Within hybrid DFT (HSE06), a Hf dopant on an Y site in rhombohedral yttrium oxyfluoride (remark: spin-orbit coupling matters here, and is left out; less sure for a partly filled d or f shell; a charge may not be stable; the host's gap may be too narrow; this method missed its lab check) is found to have a (1+/0) defect level above the top of the valence band of 5.86 eV and a (1+/0) defect level below the bottom of the conduction band of 0.77 eV.
Within DD-PBE0 on HSE06 geometries, a complex of a Ge dopant on an In site and a N dopant on an O site in bixbyite indium oxide in Ia-3, #206 (charge +3, spin 1/2, on the In site with 6 O at a mean 2.19 Å, about C1 symmetry, nucleus: Ge with 4 O at 1.84 to 1.93 Å and 1 N at 1.87 Å, part of the defect, 1.87 Å from the atom with the most spin) is found to have a germanium-73 quadrupole coupling constant (QCC) of -16.8 MHz and a net unpaired spin inside the atomic Voronoi polyhedron of -0.003 electrons.
Within RPBE//r2SCAN+rVV10, the ligand transfer O* + BF3 → O-BF2* + F*, which hands F to a top Al atom (originally bonded to 3 O) on bare amorphous Al2O3 (1.11 nm² cell) (remark: not checked against measurements; one patch of a glass that a learned potential made) is found to have an adsorption energy of the reactant in the initial state, negative when bound of -0.98 eV and a reaction energy from the separated reactants to the product of -1.75 eV.
the gas-phase reaction SiCl3(CH2CH2CH3) + Si(OCH3)(OSiH3)3 → SiCl2(OCH3)(CH2CH2CH3) + SiCl(OSiH3)3 (second reactant: a molecular model of a methoxy group; surface modeled: silica) was studied in ωB97M-V//ωB97X-D3(BJ) (remark: not checked against measurements; part of the path wasn't followed, so the barrier may be higher), where its H(TS) − H(separated reactants) at 298 K on the singlet (S = 0) surface equals 85.1 kJ mol⁻¹.
Within rev-vdW-DF2, N in place of one Ti atom 4.5 Å below the Si-terminated C49-TiSi2(021) surface (axes a < c < b, N relaxes off the site) (remark: the real surface would probably be partly covered by its own adatoms) is found to have a z(N) − z(top atoms of clean surface) of -2.73 angstrom, an off-center displacement of N of 1.80 angstrom, a shortest d(N–Si) of 1.80 angstrom, a shortest d(N–Ti) of 2.15 angstrom, a net Bader charge of N of -2.19 e and a Δr_max (host atoms) of 0.30 angstrom.
Within optB88-vdW//r2SCAN+rVV10, an inhibitor layer of butanethiol (bound by BuSH + OH* → C4H9S* + H2O) on Cu2O(100) with 5.6×10¹⁴ cm⁻² bridging OH (copper native oxide model) (1.43 nm² surface unit cell) (remark: r2SCAN+rVV10 missed its lab check on layers' densities and losses) is found to have a ΔE_rxn per added molecule, 4.2 → 4.9 nm⁻² of -1.35 eV and a ΔE_rxn per added molecule, 4.9 → 5.6 nm⁻² of -1.46 eV.
Within r2SCAN+rVV10, Pca2₁ Hf0.5Zr0.5O2 with 6.25% Y on cation sites and 3.12% F on anion sites (no applied stress, one SQS realization with cell contents Hf15Zr15Y2O62F2) is found to have an effective coordination of Y atoms of 6.9, a mean Y bond length of 2.252 angstrom, an effective coordination of Hf atoms of 6.8, a mean Hf bond length of 2.134 angstrom, an effective coordination of Zr atoms of 6.7 and a mean Zr bond length of 2.145 angstrom.
Within optB88-vdW//rev-vdW-DF2, scission of surface-bound Al(C2H5)Cl2 into surface-bound AlCl2 and C2H5 on the Al/Ni termination of NiAl(110) (remark: the same calculation in rev-vdW-DF2 missed its lab check) is found to have an E_a from the adsorbed reactant of 0.70 eV and an E_a,app (from the gas-phase reactant) of -1.00 eV.
Within LAK with a full core hole on r2SCAN geometries, an O atom (neighbours Ga at 1.85 Å (which has 4 O), Zn at 1.90 Å (4 O), Zn at 1.97 Å (5 O)) in amorphous oxide with a metal composition of In:Ga:Zn = 1:2:1 (defect-free, melt-quenched sample 3, broadened by 1 eV, energy scale aligned to the experimental peak of ZnO) (remark: not checked against measurements; a learned potential made the glass) is found to have a cross section at the 1st of 2 maxima in the O K-edge NEXAFS spectrum of 1.23 Mb and an O K-edge XAS peak cross-section (peak 2 of 2) of 0.57 Mb.
a ferroelectric Pca2_1 Hf0.5Zr0.5O2(001) film sandwiched between Ti-terminated TiN(111) electrodes under short-circuit conditions (8 cation planes thick, ordered alloy, at +2% biaxial strain, rock-salt TiN strained to fit the film, abrupt single-domain model, polarization counted from cubic fluorite) was studied in r2SCAN+rVV10 (remark: not checked against measurements), where its lower principal misfit strain in the electrode fitted to the film (+ tensile, − compressive) equals 3.2 % and its maximum principal strain of the electrode matched to the film (tensile positive) equals 3.5 %.
gaseous TaMeCl4⁺ (doublet, cation of: tetrachloro(methyl)tantalum) was studied in ωB97X-D3(BJ), where its zero-point energy equals 1.089 eV.
Within CCSD(T)//ωB97X-D3(BJ), the polar dissociation of an isolated In(O)H molecule to InH⁺ and O⁻ by electron impact (remark: not checked against measurements) is found to have a thermochemical onset at 0 K of 10.06 eV.